Computed values

## gaseous Ga(nBu)Cl2
PBE0-D3(BJ) results
dipole moment of the molecule, μ: 3.61 D
HOMO eigenvalue: -8.27 eV
calculated HOMO-LUMO separation: 7.43 eV
zero-point correction: 328.0 kJ mol⁻¹
S⦵(298 K): 425 J/(mol K)
harmonic vibrational frequency of the most intense IR band: 420 cm-1

## gaseous SiEt3
PBE0-D3(BJ) results
dipole moment of the molecule, μ: 0.77 D
HOMO eigenvalue: -5.15 eV
calculated HOMO-LUMO separation: 3.63 eV
zero-point correction: 515.9 kJ mol⁻¹
S⦵(298 K): 429 J/(mol K)
harmonic vibrational frequency of the most intense IR band: 3039 cm-1

## La + Bi system (two neutral atoms in free space), positive sign corresponds to δ+ on Bi, lowest electronic state obtained
scalar-relativistic r²SCAN results
net electric dipole at a pair distance of 1.5 Å: -4.90 D
net electric dipole at a pair distance of 1.6 Å: -1.69 D
net electric dipole at a pair distance of 1.8 Å: -2.45 D
net electric dipole at a pair distance of 2 Å: -2.18 D
net electric dipole at a pair distance of 2.2 Å: -3.05 D
net electric dipole at a pair distance of 2.4 Å: -5.90 D

## gaseous Ru(cyclo[CH2CHCHCHCHCH])(CO)3
ωB97X-D3(BJ) results
electric dipole magnitude: 2.91 D

## gaseous GaC9H16NO, the monomer of Ga2(C7H10NO)2(Me)4 (C7H10NO has SMILES [O-]N=C1CC2CCC1C2), from the crystal with space group C2/c, 2 formula units per primitive cell
rev-vdW-DF2 results
magnitude of the molecular dipole: 2.43 D

## gaseous GaCl2(dmp), name: dichloro(3-dimethylaminopropyl)gallium
ωB97M-V without VV10//ωB97X-D3(BJ) results
permanent dipole moment (PDM): 6.32 D

## Mn + Mo system (two neutral atoms in free space), positive sign corresponds to δ+ on Mo, lowest electronic state obtained
scalar-relativistic r²SCAN results
net electric dipole at a pair distance of 0.25 Å: 1.38 D
net electric dipole at a pair distance of 0.3 Å: 3.51 D
net electric dipole at a pair distance of 0.35 Å: 2.42 D
net electric dipole at a pair distance of 0.4 Å: 0.92 D
net electric dipole at a pair distance of 0.45 Å: -0.42 D
net electric dipole at a pair distance of 0.5 Å: -1.47 D

## gaseous Cu(acac)I, acac: acetylacetonate
ωB97X-D3(BJ) results
electric dipole magnitude: 6.38 D

## I + W system (two neutral atoms in free space), positive sign corresponds to δ+ on W, lowest electronic state obtained
scalar-relativistic r²SCAN results
net electric dipole at a pair distance of 0.4 Å: 1.84 D
net electric dipole at a pair distance of 0.45 Å: 2.65 D
net electric dipole at a pair distance of 0.5 Å: 3.55 D
net electric dipole at a pair distance of 0.6 Å: -1.46 D
net electric dipole at a pair distance of 0.7 Å: -4.91 D
net electric dipole at a pair distance of 0.8 Å: -4.51 D

## an isolated pair of neutral Co and Ag atoms, lowest electronic state found, positive if the Ag end is positive
scalar-relativistic r²SCAN results
net electric dipole at a pair distance of 0.3 Å: 1.08 D
net electric dipole at a pair distance of 0.35 Å: 1.89 D
net electric dipole at a pair distance of 0.4 Å: 2.36 D
net electric dipole at a pair distance of 0.45 Å: 2.71 D
net electric dipole at a pair distance of 0.5 Å: 1.56 D
net electric dipole at a pair distance of 0.6 Å: 1.32 D

## an isolated pair of neutral S and In atoms, lowest electronic state found, positive if the In end is positive
scalar-relativistic r²SCAN results
remark: the basis may hold a barely bound electron too tightly
net electric dipole at a pair distance of 0.45 Å: -2.22 D

## gaseous [GaCl2(NH2)]2
PBE0-D3(BJ) results
dipole moment of the molecule, μ: 0.00 D
HOMO eigenvalue: -9.00 eV
calculated HOMO-LUMO separation: 7.66 eV
zero-point correction: 161.8 kJ mol⁻¹
S⦵(298 K): 461 J/(mol K)
harmonic vibrational frequency of the most intense IR band: 898 cm-1